According to r2SCAN meta-GGA, Ag substituting for Pt (next to 1 Au, 10 Pt and 1 Sn) in Pt4AuSn in P21/m (1 in 16) has a lattice constant a of 4.826 Å, a lattice constant b of 5.887 Å, a lattice constant c of 6.961 Å, a mean distance from the doped site to its 12 nearest neighbours of 2.868 Å and a change in volume per atom of 0.538 %. At the r2SCAN meta-GGA level, Nb_Hf in Ba₃Hf₂ZrO₉ in P-3m1, No. 164 (1 in every 6 substituted) shows a lattice constant a of 5.908 Å, a lattice constant c of 7.242 Å, a mean distance from the doped site to its 6 nearest neighbours of 2.048 Å and a change in volume per atom of -0.531 %. According to DFT (PBEsol), F_O (6-fold site) in Ca₆PtO₈ in Fm-3m, No. 225 (1 in every 32 substituted) has a lattice constant a of 9.413 Å, a mean distance from the doped site to its 6 nearest neighbours of 2.436 Å and a change in volume per atom of 0.095 %. At the r2SCAN meta-GGA level, Pt_Co in TiCoNiAl in F-43m, No. 216 (1 in every 8 substituted) (remark: doubtful: the cells may be in different spin or electronic states, so their differences needn't come from the stated change) shows a lattice constant a of 5.884 Å, a mean distance from the doped site to its 8 nearest neighbours of 2.606 Å and a change in volume per atom of 3.786 %. According to r2SCAN meta-GGA, Zn_Al (site 3 of 3) in GaAlAs₂ in P3m1, No. 156 (1 in every 9 substituted) has a lattice constant a of 3.991 Å, a lattice constant c of 19.81 Å, a mean distance from the doped site to its 4 nearest neighbours of 2.448 Å and a change in volume per atom of -0.174 %. At the rVV10 level, Mo₂VSe₆ in Cm, No. 8 shows a lattice constant a of 12.94 Å, a lattice constant b of 3.365 Å, a lattice constant c of 10.07 Å, a density of 6.300 g/cm³, a mean distance to the nearest neighbour of 2.539 Å and a β of the conventional cell of 120.5 °. According to r2SCAN meta-GGA, FeZnSn₂O₆ in R3, No. 146 has a lattice constant a of 5.318 Å and a lattice constant c of 14.12 Å. According to r2SCAN meta-GGA, HfPdGa₂ in Pnma, No. 62 has a lattice constant a of 6.556 Å, a lattice constant b of 4.067 Å, a lattice constant c of 9.829 Å, a density of 10.76 g/cm³, a mean distance to the nearest neighbour of 2.605 Å and a shortest distance between two atoms of 2.517 Å. According to r2SCAN meta-GGA, Sr substituting for Ba (4-fold site) in Ba3YSb3 in C2/c (1 in 12) has a lattice constant a of 10.68 Å, a lattice constant b of 13.70 Å, a lattice constant c of 8.623 Å, a mean distance from the doped site to its 4 nearest neighbours of 3.432 Å and a change in volume per atom of -0.782 %. According to DFT (PBEsol), a (0001) film of Ag4Cu (about 11 Å thick ({111} on the underlying cubic axes)) has a lattice constant a of 2.822 Å, a mean distance to the nearest neighbour of 2.727 Å and a height between the outermost atoms of 8.967 Å. According to DFT (PBEsol), Ag₆TeO₆ in R-3, No. 148 has a lattice constant a of 10.27 Å, a lattice constant c of 6.011 Å, a density of 7.896 g/cm³, a mean distance to the nearest neighbour of 2.047 Å and a shortest distance between two atoms of 1.969 Å. According to r2SCAN meta-GGA, P_Ge (site 14 of 14) in SnGe₇ in Pm, No. 6 (x_P = 3.57%) has a lattice constant a of 7.106 Å, a lattice constant b of 4.092 Å, a lattice constant c of 13.37 Å, a mean distance from the doped site to its 4 nearest neighbours of 2.483 Å and a change in volume per atom of -0.047 %. At the r2SCAN meta-GGA level, Mg₃Ir₂ZnSi₂ in P3m1, No. 156 shows a lattice constant a of 4.135 Å and a lattice constant c of 8.661 Å. According to r2SCAN meta-GGA, Hf₄Ti₂Al₃C₃ in C2/c, No. 15 has a lattice constant a of 9.601 Å, a lattice constant b of 5.546 Å, a lattice constant c of 14.42 Å and a β of the conventional cell of 102.8 °. According to DFT (PBEsol), La2Ni3IrGe4 in P-4m2 has a lattice constant a of 4.145 Å and a lattice constant c of 9.889 Å. According to r2SCAN meta-GGA, C_N (site 3 of 5) in YSc₇N₈ in P4/mmm, No. 123 (x_C = 12.5%) has a lattice constant a of 3.235 Å, a lattice constant c of 18.41 Å, a mean distance from the doped site to its 6 nearest neighbours of 2.335 Å and a change in volume per atom of 1.722 %. According to r2SCAN meta-GGA, H_O in anatase (TiO₂) (x_H = 12.5%) has a lattice constant a of 3.795 Å, a lattice constant c of 9.539 Å, a mean distance from the doped site to its 3 nearest neighbours of 2.012 Å and a change in volume per atom of 0.429 %. At the r2SCAN meta-GGA level, SnSi₁₃ in Imm2, No. 44 shows a lattice constant a of 3.902 Å, a lattice constant b of 27.34 Å and a lattice constant c of 5.521 Å. According to DFT (PBEsol), Hf_Nb in double perovskite Sr₂AlNbO₆ (1 in every 4 substituted) has a lattice constant a of 7.796 Å, a mean distance from the doped site to its 6 nearest neighbours of 2.045 Å and a change in volume per atom of 1.200 %. At the r2SCAN meta-GGA level, Mn substituting for Y in Y2BiO2 in I4/mmm (1 in 10) shows a lattice constant a of 3.847 Å, a lattice constant c of 13.46 Å, a mean distance from the doped site to its 4 nearest neighbours of 1.889 Å and a change in volume per atom of -1.320 %. At the HSE06+D3 level, CaPS₃ in R-3, No. 148 shows a lattice constant a of 6.504 Å, a lattice constant c of 19.90 Å, a density of 2.286 g/cm³, a mean distance to the nearest neighbour of 2.184 Å and a mean spacing of the layers of 6.632 Å. At the r2SCAN meta-GGA level, Sc4Zr5 in I4/mmm shows a lattice constant a of 9.697 Å and a lattice constant c of 4.561 Å. According to r2SCAN meta-GGA, Mg₃Cd₃S₂Te₄ in P1, No. 1 has a lattice constant a of 4.463 Å, a lattice constant b of 8.893 Å and a lattice constant c of 9.728 Å. According to r2SCAN meta-GGA, Ga5Al3Sb8 in Cm has a lattice constant a of 15.07 Å, a lattice constant b of 8.703 Å and a lattice constant c of 7.526 Å. At the r2SCAN meta-GGA level, Zn₂CdS₃ in Cmc2₁, No. 36 shows a lattice constant a of 11.77 Å, a lattice constant b of 6.799 Å, a lattice constant c of 6.397 Å, a density of 4.403 g/cm³, a mean distance to the nearest neighbour of 2.370 Å and a shortest distance between two atoms of 2.335 Å. According to r2SCAN meta-GGA, Zn_In in HfTi₂In in P4/mmm, No. 123 (1 in every 8 substituted) has a lattice constant a of 4.243 Å, a lattice constant c of 4.204 Å, a mean distance from the doped site to its 12 nearest neighbours of 2.947 Å and a change in volume per atom of -1.198 %. At the r2SCAN meta-GGA level, Cu substituting for Hg (next to 3 S and 1 Te) in Cd2Hg2S3Te in Pm (1 in 8) shows a lattice constant a of 7.034 Å, a lattice constant b of 4.192 Å, a lattice constant c of 7.392 Å, a mean distance from the doped site to its 4 nearest neighbours of 2.400 Å and a change in volume per atom of -2.823 %. At the r2SCAN meta-GGA level, Ba_La in LaRuSi₂ in P2₁/m, No. 11 (1 in every 8 substituted) shows a lattice constant a of 4.576 Å, a lattice constant b of 4.113 Å, a lattice constant c of 8.421 Å, a mean distance from the doped site to its 17 nearest neighbours of 3.425 Å and a change in volume per atom of 1.052 %. At the r2SCAN meta-GGA level, ZnBr2 in I-42d shows a lattice constant a of 5.819 Å and a lattice constant c of 10.67 Å. According to r2SCAN meta-GGA, MgLaCoAl₂ in P4/mmm, No. 123 has a lattice constant a of 4.574 Å and a lattice constant c of 4.759 Å. At the r2SCAN meta-GGA level, Cu₇Zn₂ in P-62m, No. 189 shows a lattice constant a of 6.954 Å and a lattice constant c of 2.568 Å. At the r2SCAN meta-GGA level, Pb_Ru (site 2 of 2) in 9R-BaRuO₃ (1 in every 6 substituted) shows a lattice constant a of 5.785 Å, a lattice constant c of 23.18 Å, a mean distance from the doped site to its 6 nearest neighbours of 2.456 Å and a change in volume per atom of 8.791 %.